| Compound | Symmetry | Case | Theory | Remark | Result |
|---|---|---|---|---|---|
| wurtzite AlN | P63mc | interstitial O, net spin 0 μB at charge 0 and 1 μB at charge -1 | HISS | one charge is never the lowest (negative U); one vibration describes it poorly; such values missed their lab check | Huang-Rhys parameter for charge state 0, from the relaxed geometry of charge state -1 73; energy of the effective phonon mode at charge 0, 1D configuration coordinate for the 0/-1 transition 42 meV; energy of the effective phonon mode at charge -1, 1D configuration coordinate for the 0/-1 transition 55 meV; PL FWHM (0 K, hole capture, initial charge -1) 0.60 eV |
| diamond cubic Si | Fd3̄m, cubic | Niᵢ–In_Si center, spin magnetic moments of 1 and 0 μB in charge states 0 and -1, respectively, metastable in charge state 0 | HISS | one vibration describes it poorly; such values missed their lab check | Huang-Rhys parameter for charge state 0, from the relaxed geometry of charge state -1 35; energy of the effective phonon mode at charge 0, 1D configuration coordinate for the 0/-1 transition 14 meV; Huang-Rhys parameter for charge state -1, from the relaxed geometry of charge state 0 44; energy of the effective phonon mode at charge -1, 1D configuration coordinate for the 0/-1 transition 11 meV |
| bromellite (BeO) | - | B_Be defect, spin magnetic moments of 0 and 1 μB in charge states -3 and -4, respectively, metastable in charge state -4 | r²SCAN | the same atoms are lower as another defect; an unsure charge correction; one vibration describes it poorly; such values missed their lab check | Huang-Rhys parameter for charge state -3, from the relaxed geometry of charge state -4 30; energy of the effective phonon mode at charge -3, 1D configuration coordinate for the -3/-4 transition 67 meV; Huang-Rhys parameter for charge state -4, from the relaxed geometry of charge state -3 29; energy of the effective phonon mode at charge -4, 1D configuration coordinate for the -3/-4 transition 54 meV; PL FWHM (0 K, hole capture, initial charge -4) 0.74 eV |
| alpha-Ge | - | P_Ge–C_Ge center, total magnetic moment 0 μB for q = +1 and 1 μB for q = 0 | DD-r2SCAN | a lower electronic state was found; the pair isn't bound at some charges; one vibration describes it poorly; from an extrapolated curve; such values missed their lab check | Huang-Rhys parameter for charge state 0, from the relaxed geometry of charge state +1 33 |
| ZrHfO₄ | Pc, monoclinic | V_O–Si_Hf center, on the O sublattice with 2 Hf and 1 Zr neighbours, average bond length 2.11 Å, total magnetization 0 μB for q = 0 and 1 μB for q = -1, in a metastable structure at q = 0 | HISS | one vibration describes it poorly; such values missed their lab check | Huang-Rhys parameter for charge state 0, from the relaxed geometry of charge state -1 22; energy of the effective phonon mode at charge 0, 1D configuration coordinate for the 0/-1 transition 44 meV; Huang-Rhys parameter for charge state -1, from the relaxed geometry of charge state 0 35; energy of the effective phonon mode at charge -1, 1D configuration coordinate for the 0/-1 transition 28 meV |
| beta-Si₃N₄ | - | Hf_Si–Ge_Si center, spin magnetic moments of 1 and 0 μB in charge states -1 and -2, respectively, metastable in charge state -1 | HSE | it has rearranged away from the named sites; one charge is never the lowest (negative U); one vibration describes it poorly; such values missed their lab check | Huang-Rhys parameter for charge state -1, from the relaxed geometry of charge state -2 59; energy of the effective phonon mode at charge -1, 1D configuration coordinate for the -1/-2 transition 22 meV; Huang-Rhys parameter for charge state -2, from the relaxed geometry of charge state -1 67; energy of the effective phonon mode at charge -2, 1D configuration coordinate for the -1/-2 transition 18 meV; emission FWHM at 0 K for electron capture in charge state -1 0.40 eV; PL FWHM (0 K, hole capture, initial charge -2) 0.40 eV |
| monoclinic HfO₂ | P2₁/c, monoclinic | Hᵢ–V_Hf center, spin magnetic moments of 0 and 1 μB in charge states +1 and 0, respectively, metastable in charge state 0 | DD-r2SCAN | a lower electronic state was found; one vibration describes it poorly; such values missed their lab check | Huang-Rhys parameter for charge state +1, from the relaxed geometry of charge state 0 37; energy of the effective phonon mode at charge +1, 1D configuration coordinate for the +1/0 transition 63 meV; Huang-Rhys parameter for charge state 0, from the relaxed geometry of charge state +1 140; energy of the effective phonon mode at charge 0, 1D configuration coordinate for the +1/0 transition 29 meV |
| 4H-SiC | - | H at an interstitial site adjacent to vanadium substituting for Si, at the h site of Si, total magnetic moment 2 μ_B for q = 0 and 1 μ_B for q = -1, metastable configuration for q = 0 | r²SCAN | a lower electronic state was found; one vibration describes it poorly; from an extrapolated curve; such values missed their lab check | Huang-Rhys parameter for charge state -1, from the relaxed geometry of charge state 0 16 |